## Cu_Ru at the Σ7 (321)[-111] STGB in CsCl-type RuAl, areal solute density 3.0 atoms/nm²
PBEsol + Landauer transport results
remark: the same calculation in r2SCAN missed its lab check on pure metals' clean boundaries; may not be converged
solute contribution to the specific grain boundary resistance: -0.090 fΩ m²
ASR (area-specific resistance): 0.975 fΩ m²
average probability of electron reflection: 57.2 %
area-normalized Landauer conductance: 0.5862 ×10¹⁵ S/m²

## α-cristobalite SiO2(101) surface with 4.9 single silanol groups per nm², band of the Si-O stretch of OH bonded to Si (mixed with the bend of OH bonded to Si; motion of the slab's own bonds; the lower in wavenumber of 2 such; 2 modes per cell) at the reacting site before the step O-SiMe3* + ZrCp(NMe2)3 → O-Zr(C5H5)(NMe2)2* + SiMe3(NMe2) (earlier: SiMe3(NMe2) binds at O-H and loses NMe2 as HNMe2), A_cell = 1.6 nm²
r2SCAN+rVV10 results
remark: such values missed their lab check in r2SCAN+rVV10
harmonic freq. (intensity-weighted avg.): 902 1/cm
harmonic freq. (deuterated, H → D): 852 1/cm

## amorphous Ga-Zn-O with Ga:Zn = 5:1, Ga atom (bonded to 5 O; to 6 O without the defect; 3.11 Å from the defect) at interstitial H (charge -1; as H on metal; nearest metals Zn at 1.7 Å, Ga at 1.7 Å, Zn at 2.5 Å, Ga at 2.9 Å and Ga at 3.1 Å)
LAK on r2SCAN geometries results
remark: such values missed their lab check; a learned potential made the glass; usually not the lowest form at this charge
⁷¹Ga QCC (C_Q): 29.7 MHz

## amorphous In-Ga-Zn oxide (In:Ga:Zn = 10:1:1), In atom (bonded to 6 O; 3.53 Å from the defect) at an O vacancy holding two H (charge 0; as two H on metals; the missing O was bonded to 2 Ga and 1 Zn; nearest metals Ga at 1.6 Å, Ga at 2.1 Å, Zn at 2.1 Å, Ga at 3.2 Å and In at 3.5 Å)
HSE06 on r2SCAN geometries results
remark: such values missed their lab check, which had only other elements; a learned potential made the glass; includes a lasting rearrangement of the glass; the sign means little, as η is near 1
indium-115 quadrupolar coupling C_Q: 235 MHz

## reaction Si2H6* + Cl* → SiH3SiH2* + HCl* on Co/Si-terminated CoSi(100) precovered with 8.5 Cl per nm², lateral cell area: 1.17 nm²
optB88-vdW//rev-vdW-DF2 results
remark: the same calculation in rev-vdW-DF2 missed its lab check on clean surfaces' barriers; the surface itself rearranges; the layer rearranges into a higher form than its reference, and a lower one may exist; it binds differently on the clean surface
transition-state energy relative to that on the clean surface, both referenced to the gas phase: 4.22 eV

## surface-bound CH2CCHCC on aluminum-terminated NiAl(100)
rev-vdW-DF2 results
adsorbate net charge from Bader charge analysis: -3.57 e
adsorbate-induced work function change, one adsorbate per 1.0 nm²: -0.08 eV
highest harmonic wavenumber of the adsorbate: 3054 1/cm

## yttrium interstitial in amorphous TiN, geometry-optimized from the largest cavities, site average
RPBE on r2SCAN geometries results
remark: the same calculation in r2SCAN missed its lab check; a learned potential made the glass; single hops understate the barrier to diffusion
lowest barrier for a single hop: 1.95 eV

## polar orthorhombic HfO2 (space group 29) with cation-site Na at 6.25% and compensating O vacancies on 4.69% of the O sublattice, relaxed lattice parameters and positions (zero stress), one Hf30Na2O61 SQS, no configurational averaging
DFT (r2SCAN) results
remark: not checked against measurements
a lattice parameter: 5.222 Å
cell parameter b: 5.046 Å
lattice parameter c: 5.097 Å

## amorphous multicomponent oxide with In, Ga and Zn cations in a mole ratio of 3:2:1, Ga atom (bonded to 4 O; 3.12 Å from the defect) at interstitial H (charge -1; as H on metal; nearest metals Zn at 1.7 Å, Zn at 1.8 Å, Ga at 3.1 Å, Zn at 3.1 Å and Ga at 3.2 Å)
DFT (r2SCAN) results
remark: such values missed their lab check; a learned potential made the glass; usually not the lowest form at this charge; the sign means little, as η is near 1
⁷¹Ga QCC (C_Q): -15.8 MHz
quadrupolar asymmetry parameter ηQ: 0.98

## cubic tungsten (Im-3m), substitutional Hf (W site) at the 1/2⟨111⟩ dislocation of screw character, Burgers vector b = 1/2⟨111⟩, ξ = ⟨111⟩, linear defect density of 1 per 8.2 Å
DFT-PBEsol results
remark: the same calculation in r2SCAN missed its lab check
binding energy to the dislocation (positive = attractive): 0.08 eV

## pristine rhodium (111) substrate, Cl atom (bonded to Si, and to Rh of the surface; one of 2 alike) of intact adsorbed SiMeCl3, surface coverage 1.01 nm⁻²
r2SCAN+rVV10 results
remark: at best metastable, as a reacted form is lower
length of the Cl–Si bond: 2.07 Å
Cl(adsorbate)-Rh(surface) bond distance: 2.61 Å
z coordinate relative to the highest non-hydrogen atom of the slab without adsorbate: 2.7 Å

## diamond (carbon), Ag_C defect, overall spin moment 3 μB when the defect charge is 0, 2 μB when it is -1
DD-r2SCAN results
remark: the spin is unsure
ε(0/−1) − Ev: 3.56 eV
Ec − ε(0/−1): 2.03 eV

## bare α-Al2O3(0001), band of the Hf-O stretch of O bonded to Al and Hf (mixed with the antisymmetric Al-O stretch of O bonded to three Al and Hf; Al-O stretch of O bonded to three Al and Hf; one mode per cell) at the reacting site after the step HfCl3* → HfCl2* + Cl* (earlier: HfCl4 dissociates at its bond to Cl), 1.4 nm² cell
r2SCAN+rVV10 results
remark: other bonds also changed, which the equation doesn't show; the product may have lower forms; less sure, as it couples to atoms that were held
participation of the named motion in the band: 47 %

## diamond-cubic Ge (Fd-3m), As on Ge's site next to In on Ge's site, in its lowest form at each charge
hybrid DFT (HSE06) results
hydrostatic strain-induced shift in formation energy for charge state q = 0 at ΔV/V = -1.5%: 81 meV
hydrostatic strain-induced shift in formation energy for charge state q = 0 at ΔV/V = +1.5%: -78 meV
ΔEf at -2% biaxial strain in the (001) plane, lowest-energy defect orientation, q = 0: 136 meV
ΔEf at +2% biaxial strain in the (001) plane, lowest-energy defect orientation, q = 0: -140 meV
change in defect formation energy at -1% strain under uniaxial stress along [110] for charge state 0, most favorable orientation: 32 meV
change in defect formation energy at +1% strain under uniaxial stress along [110] for charge state 0, most favorable orientation: -36 meV

## amorphous Hf2Si2O5N2, reaction Si-O + HBr → Si-Br + H-O of one molecule with one Si-O bond, at one 1.59 Å bond picked as typical, with the attacked Si bonded to 4 O, and the leaving O to 1 Si and 1 Hf at an angle of 129° to the bond, in the product
r2SCAN+rVV10 results
remark: a learned potential made the glass; other bonds change too; the molecule splits at another bond first; the attacked bond doesn't fully break
Bader charge on the attacked Si atom: 3.22 e
Bader charge on the leaving O atom: -1.45 e
Bader charge of the bromine from the molecule: -0.62 e
net Bader charge on the transferring H: 0.65 e

## monoclinic ordered Ga0.125Al0.875N (Cm), Ca_Al defect, ordered compound, not a random alloy, Wyckoff site 2a, 4 × N at d_avg = 1.90 Å, Δμi = 0 for every element i (relative to the pure element)
rev-vdW-DF2 with HSE06 band edges results
remark: not converged with the cell's size; not checked against measurements
ΔHf (EF = E_VBM + Eg/2): 2.98 eV
ground-state defect charge for EF − EV = Eg/2: -1 e

## dissociation of adsorbed SiHI3 into SiI3* and H* on Si-terminated Mo5Si3(110)
RPBE//rev-vdW-DF2 results
remark: not checked against measurements
reaction energy relative to isolated adsorbed species, without coadsorbate interactions: -0.94 eV

## C on O's site with added H near the interface of amorphous SiO2 on amorphous InGaZnO4 (model 2), 1.9 Å into the amorphous InGaZnO4 from interface 1
TASK results
remark: one site in one model; shallow levels aren't counted; the passivant doesn't stay bonded at the defect; includes a wider rearrangement of the stack; its depth differs with its charge
stable charge state at the VBM of amorphous InGaZnO4: 7 e
q at EF = E_CBM of amorphous InGaZnO4: -1 e

## amorphous In-Ga-O with In:Ga = 1:5, Ga atom (bonded to 5 O at 1.84 to 1.92 Å), undefected host, quenched structure no. 7
r2SCAN with semicore states results
remark: such values missed their lab check; a learned potential made the glass
⁷¹Ga QCC (C_Q): 17.9 MHz

## reaction Al(C2H5)3* → Al(C2H5)2* + C2H5* on Al-terminated γ-TiAl(110) precovered with 8.8 Cl per nm², lateral cell area: 1.37 nm²
harmonic transition-state theory on optB88-vdW//rev-vdW-DF2 results
remark: the same calculation in rev-vdW-DF2 missed its lab check on clean surfaces' barriers; the surface itself rearranges; counts from the reactant's rearranged layer; the top may be too high, as its layer is in a higher form than the reactant's; the search may have missed a lower arrangement of the layer; may include a further rebuilding of the surface; the layer is metastable; any barrier to entering the layer is left out; may be too fast, as any rise to the separated fragments isn't counted
log10 of the reactive uptake coefficient at 300 °C, excluding site blocking by the layer: -3.1

## N_O point defect close to the interface of amorphous Al2O3 on amorphous InGaZnO4, layer: amorphous InGaZnO4, distance from interface 2: 1.8 Å, bonded atoms: 2 In + 2 Zn
hybrid DFT (HSE06) results
remark: one site in one model; this method missed its lab check
Fermi-contact term A_iso for N-14, atom of highest spin density, q = 0: 27.0 MHz

## tetragonal ordered In0.5Al0.5P (P-4m2), W_Al defect
DFT (r2SCAN) results
remark: this charge state isn't settled
net atomic charge of W from Bader analysis, defect charge state 0: 1.03 e

## P3̅m1 HfS2 with V at 1.7×10²¹ cm⁻³ on 11.1% of Hf sites, non-SOC calculation, bulk layered phase, ordered array of charge-neutral dopants, undoped lattice constants from r2SCAN+rVV10
r2SCAN on r2SCAN+rVV10 geometries results
remark: not checked against measurements
doping-induced energy shift of the lowest sublevel of the split minority-spin conduction band minimum: -0.151 eV
minority-spin spectral weight of the lowest CBM sublevel: 60 %
energy shift on doping of the second-lowest component of the split conduction band minimum in the minority-spin channel: 0.226 eV
minority-spin spectral weight of the second-lowest CBM sublevel: 34 %

## cubic niobium nitride (Fm-3m), (110)[1-10] shear at a constant hydrostatic pressure of 4 GPa, other stress components relaxed, stress and strain relative to the hydrostatic state
RPBE results
remark: in r2SCAN the structure is unstable, or nearly so, even before it's strained
shear stress based on instantaneous area at a shear strain γ of 21%: 23.9 GPa
shear stress based on instantaneous area at a shear strain γ of 24.5%: 21.7 GPa